Computed values

Task: estimate the r2SCAN+rVV10 result for a film of Pb (110) (Fm-3m) on Ag2GeS3 (100) (Cmc2_1) (remark: this method failed a lab check: work of separation).
Answer: W_sep 0.452 J m⁻²

Q: What does r2SCAN+rVV10 give for a film of K3P (10-10) (P6_3/mmc) on BaTiO3 (11-20) (R3m)?
A: The W_sep is 0.478 J m⁻², the shortest nearest-neighbor distance across the interface is 2.63 angstrom and the interface dipole is -1.47 eV.

Q: What does r2SCAN+rVV10 give for a film of YCrO3 (100) (Pnma) on YFeO3 (100) (Pnma)?
A: The W_sep is 3.47 J m⁻², the shortest nearest-neighbor distance across the interface is 1.99 angstrom and the interface dipole is -0.00973 eV.

Task: estimate the r2SCAN+rVV10 result for a film of K2Te (110) (Fm-3m) on La2TiO5 (100) (Pnma).
Answer: W_sep 0.865 J m⁻², shortest nearest-neighbor distance across the interface 2.60 angstrom and interface dipole 0.0870 eV

Task: estimate the r2SCAN+rVV10 result for Fm-3m LaBi(100) on F-43m CdTe(100) (remark: this method failed a lab check: work of separation).
Answer: W_sep 0.854 J m⁻²

Task: estimate the r2SCAN+rVV10 result for a film of KCl (100) (Fm-3m) on PtF4 (010) (Fdd2).
Answer: W_sep 0.375 J m⁻², shortest nearest-neighbor distance across the interface 2.54 angstrom and interface dipole -2.86 eV

Q: What does r2SCAN+rVV10 give for a film of Nb (100) (Im-3m) on V2B3 (010) (Cmcm)?
A: The W_sep is 4.84 J m⁻², the shortest nearest-neighbor distance across the interface is 2.46 angstrom and the work function of Nb minus that of V2B3 is -0.543 eV.

Q: What does r2SCAN+rVV10 give for a film of ZrOS (100) (P2_13) on MgS (100) (Fm-3m)?
A: The W_sep is 1.07 J m⁻², the shortest nearest-neighbor distance across the interface is 1.97 angstrom and the interface dipole is 0.107 eV.

Task: estimate the r2SCAN+rVV10 result for a film of Mg3Sb2 (01-11) (P-3m1) on TlInSe2 (100) (I4/mcm), lattice match 2.
Answer: W_sep 0.580 J m⁻², shortest nearest-neighbor distance across the interface 2.60 angstrom and interface dipole 0.227 eV

Task: estimate the r2SCAN+rVV10 result for a film of ZrO2 (100) (P4_2/nmc) on CaHCl (001) (P4/nmm).
Answer: W_sep 0.334 J m⁻², shortest nearest-neighbor distance across the interface 3.00 angstrom and interface dipole 0.274 eV

Task: estimate the r2SCAN+rVV10 result for a film of CdZnTe2 (112) (P-4m2) [zincblende (110)] on BaCu2S2 (001) (Pnma).
Answer: W_sep 0.717 J m⁻², shortest nearest-neighbor distance across the interface 2.33 angstrom and interface dipole -0.265 eV

Q: What does r2SCAN+rVV10 give for P42/mnm RuO2(110) on Pm-3m MgAu(110)?
A: The W_sep is 2.48 J m⁻², the shortest nearest-neighbor distance across the interface is 2.00 angstrom and the work function of RuO2 minus that of MgAu is 1.31 eV.

Task: estimate the r2SCAN+rVV10 result for a film of Cr (110) (Im-3m) on BaAg2 (011) (Imma).
Answer: W_sep 1.98 J m⁻², shortest nearest-neighbor distance across the interface 2.59 angstrom and work function of Cr minus that of BaAg2 2.62 eV

Task: estimate the r2SCAN+rVV10 result for a film of RbSmO2 (0001) (R-3m) on BaB2Se6 (001) (Cmce).
Answer: W_sep 0.225 J m⁻², shortest nearest-neighbor distance across the interface 3.57 angstrom and interface dipole -2.08 eV

Task: estimate the r2SCAN+rVV10 result for a film of Li (110) (Im-3m) on YbPd (110) (Pm-3m), lattice match 2.
Answer: W_sep 1.50 J m⁻², shortest nearest-neighbor distance across the interface 2.61 angstrom and work function of Li minus that of YbPd 0.108 eV

Q: What does r2SCAN+rVV10 give for a film of Al (110) (Fm-3m) on KO (111) (Cmce) (remark: this method failed a lab check: work of separation)?
A: The W_sep is 0.385 J m⁻².

Q: What does r2SCAN+rVV10 give for a film of In (101) (I4/mmm) on ScGe (010) (Cmcm), lattice match 3?
A: The W_sep is 1.37 J m⁻², the shortest nearest-neighbor distance across the interface is 2.91 angstrom and the work function of In minus that of ScGe is 1.18 eV.

Task: estimate the r2SCAN+rVV10 result for a film of Cs2TeCl6 (110) (Fm-3m) on BaSnO3 (110) (Pm-3m).
Answer: W_sep 1.07 J m⁻², shortest nearest-neighbor distance across the interface 1.96 angstrom and interface dipole 0.288 eV

Task: estimate the r2SCAN+rVV10 result for F-43m ZnTe(100) on Immm Na2PtO2(001).
Answer: W_sep 0.742 J m⁻², shortest nearest-neighbor distance across the interface 1.91 angstrom and interface dipole 1.76 eV

Q: What does r2SCAN+rVV10 give for a film of CoF2 (100) (P4_2/mnm) on MgAl2O4 (110) (Fd-3m)?
A: The W_sep is 1.66 J m⁻², the shortest nearest-neighbor distance across the interface is 1.88 angstrom and the interface dipole is -0.708 eV.

Q: What does r2SCAN+rVV10 give for a film of CdSe (10-10) (P6_3mc) on ThS2 (001) (Pnma)?
A: The W_sep is 1.03 J m⁻², the shortest nearest-neighbor distance across the interface is 2.56 angstrom and the interface dipole is 0.305 eV.

Q: What does r2SCAN+rVV10 give for a film of ZnF2 (100) (P4_2/mnm) on LaP (100) (Fm-3m), lattice match 2?
A: The W_sep is 1.02 J m⁻², the shortest nearest-neighbor distance across the interface is 2.29 angstrom and the interface dipole is 1.65 eV.

Q: What does r2SCAN+rVV10 give for a film of TiB (001) (Pnma) on CdZnTe2 (112) (P-4m2) [zincblende (110)] (remark: this method failed a lab check: work of separation)?
A: The W_sep is 1.93 J m⁻².

Q: What does r2SCAN+rVV10 give for a film of BaGeO3 (001) (P2_12_12_1) on GaP (110) (F-43m)?
A: The W_sep is 0.889 J m⁻², the shortest nearest-neighbor distance across the interface is 2.00 angstrom and the interface dipole is -2.45 eV.

Q: What does r2SCAN+rVV10 give for a film of GaAs (110) (F-43m) on YScO3 (001) (Pnma)?
A: The W_sep is 1.45 J m⁻², the shortest nearest-neighbor distance across the interface is 1.93 angstrom and the interface dipole is 1.09 eV.

Task: estimate the r2SCAN+rVV10 result for Pnma SrV2O6(001) on Fm-3m SrF2(110).
Answer: W_sep 0.602 J m⁻², shortest nearest-neighbor distance across the interface 2.40 angstrom and interface dipole 1.47 eV

Task: estimate the r2SCAN+rVV10 result for a film of NbN (100) (Fm-3m) on AlGaN2 (010) (Pmc2_1) [wurtzite (10-10)] (remark: this method failed a lab check: work of separation).
Answer: W_sep 1.93 J m⁻²

Q: What does r2SCAN+rVV10 give for R-3m SrSn2As2(0001) on Fm-3m Cu(100), fit 2?
A: The W_sep is 1.32 J m⁻², the shortest nearest-neighbor distance across the interface is 2.51 angstrom and the work function of SrSn2As2 minus that of Cu is -0.819 eV.

Task: estimate the r2SCAN+rVV10 result for Fm-3m GeTe(100) on I213 Hg3S2Cl2(100).
Answer: W_sep 0.783 J m⁻², shortest nearest-neighbor distance across the interface 2.28 angstrom and interface dipole -1.17 eV

Task: estimate the r2SCAN+rVV10 result for a film of PtCoO2 (01-12) (R-3m) on TiAlN2 (110) (P4/mmm) [rock salt (100)].
Answer: W_sep 2.87 J m⁻², shortest nearest-neighbor distance across the interface 1.83 angstrom and work function of PtCoO2 minus that of TiAlN2 2.62 eV

Task: estimate the r2SCAN+rVV10 result for a film of ZnS (100) (F-43m) on Ba4Sb2O (001) (I4/mmm).
Answer: W_sep 1.44 J m⁻², shortest nearest-neighbor distance across the interface 2.53 angstrom and interface dipole 0.796 eV

Q: What does r2SCAN+rVV10 give for Fm-3m HgF2(111) on Fm-3m CaF2(111)?
A: The W_sep is 1.06 J m⁻², the shortest nearest-neighbor distance across the interface is 2.36 angstrom and the interface dipole is 0.400 eV.